We ran r2SCAN molecular dynamics on one impact of a neutral 25 eV Kr atom on amorphous SiO₂ with 4.1 Si-CH₃ per nm² (0° incidence, aim 0.1 Å from the highest Si atom, line of flight 1.28 Å from H at +1.7 Å and 1.40 Å from C at +0.8 Å relative to the top, T_slab = 0 K) (remark: not checked against measurements; one trajectory, not a mean; a learned potential made the glass) and found that its number of the slab's bonds left broken between the atoms that remain, after relaxing is 0.00 and its new-bond count of the slab between retained atoms, after relaxing is 0.00.
When one impact of a neutral 25 eV Xe atom on clean monoclinic HfO₂(-111) surface (normal incidence, impact line 0.80 Å from an O atom 1.2 Å below the top and 1.59 Å from a Hf atom 1.2 Å below the top, slab at 0 K) is calculated with r2SCAN molecular dynamics (remark: not checked against measurements; one trajectory, not a mean), the number of ruptured substrate bonds in the final configuration is 0.00.
We ran r2SCAN molecular dynamics on one impact of a neutral 15 eV Ar atom on Si(100)-(2×1):H with one H per dimer Si atom (straight down the normal, aimed 1.92 Å off the Si atom sitting 1.2 Å below the top and 0.14 Å off the Si atom sitting 2.5 Å below the top, slab at 0 K) (remark: not checked against measurements; one trajectory, not a mean) and found that its number of ruptured substrate bonds in the final configuration is 0.00.
We ran r2SCAN molecular dynamics on one impact of a neutral 50 eV Ar atom on clean Cu(111) (incident axis tilted 75° from the surface normal, two top-layer Cu atoms 1.68 and 0.98 Å off axis, slab T = 0 K) (remark: not checked against measurements; one trajectory, not a mean) and found that its number of ruptured substrate bonds in the final configuration is 0.00.